BaCaTe4(1 0 0) slab (P4/nbm, no. 125), 6.9 Å thick film / r2SCAN+D3(BJ)-ATM / ionization energy 5.28 eV
In5AlP3Sb3 (Cm), Bi substituting for Sb (next to 4 In), 1 in 9 / r2SCAN+D3(BJ) / substitution energy 0.51 eV
HfTi5Ga6(0 0 1) slab (Immm, no. 71), 11.9 Å thick film / DFT-r2SCAN / mean distance to the nearest neighbour 2.776 Å / distance between the film's outermost nuclei 10.12 Å / shortest distance between two atoms 2.735 Å
Mo3VSe7Te (P3m1), Sb substituting for Se (site 7 of 7), 14.3% Sb / PBEsol+DMFT / largest lasting moment of a d shell in the paramagnet 0.682 μB / largest instantaneous moment of a d shell 1.919 μB
Bi2SSeTe (C2/m, no. 12) / r2SCAN+rVV10 / calculated band gap 0.37 eV
ThNiPb(1 1 0) slab (F-43m, no. 216), 13.9 Å thick film / HSEsol+SOC / electron affinity 3.41 eV
Ca4LaB3O10 (Cm, no. 8), S dopant on an O site (S_O) (site 2 of 6), 5% S doping / PBE0+SOC / calculated widest gap near the Fermi level 6.442 eV / calculated gap between filled and empty levels 6.442 eV
MgV2Cl6 (C2/m, no. 12), two-dimensional crystal, 2-layer / SCAN+rVV10 (remark: not the ground state) / electron affinity 2.80 eV
RbGeVCl6(11-20) slab (P312, no. 149), 9.8 Å thick film / MACE-MPA-0+D3(BJ) (machine-learned potential) / surface energy 0.22 J/m²
Li3SbS4 (I-42m, no. 121), Sn dopant on a Sb site (Sn_Sb), substituted fraction x = 1/8 / DFT-r2SCAN / lattice constant a 5.643 Å / lattice constant c 10.95 Å / mean distance from the doped site to its 4 nearest neighbours 2.400 Å / change in volume per atom -0.067 %
Fe2CoSnN (P4/mmm, no. 123) / SOGGA11 / density of states within about 0.4 eV of the Fermi level 1.018 states/eV per atom / spin polarisation near the Fermi level -2.77 % / largest spin moment on one atom 1.035 μB
Dy4Ir7Ge6 (Im-3m, no. 229), neutral vacant Ge site (Va_Ge), 34-atom supercell / DFT-PBEsol / mean outward shift of the defect site's first shell of neighbours 0.041 Å / largest shift of a host atom 0.201 Å
FePd5(0 1 0) slab (Cmmm, no. 65), 5.7 Å thick film / MEAM (force field) / surface energy 1.79 J/m²
VCoSi(11-20) slab (P6_3mc, no. 186), 3.9 Å thick film / DFT-PBEsol / work function 4.78 eV
WAg (Cmme, no. 67) / DFT-HSE06 / density of states within about 0.2 eV of the Fermi level 0.386 states/eV per atom / mean Fermi velocity 6.659 10⁵ m/s
In4Al3P5Sb2 (Cm, no. 8), neutral vacant Al site (Va_Al) (site 3 of 3), 42-atom supercell / DFT (LDA) (remark: doubtful) / net spin moment of the cell 0.380 μB / largest spin moment on one atom 0.074 μB
LiNbSO (C2/m) / DFT-r2SCAN / density 4.659 g/cm³ / mean distance to the nearest neighbour 2.189 Å / lattice constant a 25.15 Å / lattice constant b 3.124 Å / lattice constant c 5.392 Å / β of the conventional cell 95.34 °
Mg4Pt4ZnIn3 (P-43m, no. 215) / DFT-r2SCAN / density 8.721 g/cm³ / mean distance to the nearest neighbour 2.691 Å / lattice constant a 6.258 Å / mean distance from In to its 4 nearest neighbours 2.730 Å / mean distance from Zn to its 4 nearest neighbours 2.653 Å
MnCo2Sn (Fm-3m), Fe substituting for Co, 1 in 16 / PBEsol+DMFT / largest lasting moment of a d shell in the paramagnet 3.515 μB / largest instantaneous moment of a d shell 3.672 μB
MgHgTe2 (I-42d), (110) surface, 13.7 Å film / r2SCAN+D3(BJ) / ionization energy 5.60 eV
Y2SSeH2 (P-3m1) / WC (remark: doubtful: it includes the strain energy of another functional's geometry) / formation energy -1.58 eV per atom
Mg4La2PtCu (Amm2, no. 38), neutral La-on-Mg antisite (La_Mg) (next to 2 Cu, 5 La, 4 Mg and 1 Pt), 32-atom cell, μi = μi(pure element) / AM05 (remark: doubtful: it includes the strain energy of another functional's geometry) / formation energy 0.68 eV
Pb4SnSTe4 (Cm), (010) surface, 6.9 Å film / DFT (LDA) / ionization energy 4.65 eV
AgCd2GaSe4 (Cm), (010) surface, 4.2 Å film / DFT-HSE06 / ionization energy 6.23 eV
Zr4NbN5 (R-3m, no. 166), neutral C interstitial defect (C_i), 30-atom supercell / WC / density of states within about 0.4 eV of the Fermi level 0.303 states/eV per atom
Y3Cu2Zn4(0 0 1) slab (C2/m, no. 12), 22.7 Å thick film / DFT-HSE06 (remark: doubtful: it includes the strain energy of another functional's geometry) / surface energy 1.03 J/m²
FeB (Pnma, no. 62) / DFT (LDA) / magnetic moment 0.55 μB per atom; vs lab value: saturation moment per atom = 0.56 μB (extrapolated to 0 K)
MgGa2Se2Te2 (C2, no. 5) / DFT-HSE06 / mean distance from Ga to its 4 nearest neighbours 2.528 Å
Bi2STeI2 (Pm, no. 6), two-dimensional crystal, 2-layer / DFT (LDA) (remark: doubtful) / ionization energy 6.34 eV
LaCu3P2(1 0 0) slab (C2/m, no. 12), 13.2 Å thick film / DFT-HSE06 / density of states within about 0.2 eV of the Fermi level 0.258 states/eV per atom
Sc3Pd2Zn(1 1 0) slab (P4/mmm, no. 123), 7.0 Å thick film / DFT-HSE06 / work function 3.58 eV
ZrNi2Sn(10-10) slab (P6_3/mmc, no. 194), 11.0 Å thick film / r2SCAN+rVV10 (remark: doubtful: it includes the strain energy of another functional's geometry) / surface energy 2.50 J/m²